DFT results

LiCd2GaSe4 (I-42m, no. 121) by MACE-MPA-0+D3(BJ) (machine-learned potential) => atomic volume 25.8 Å^3/atom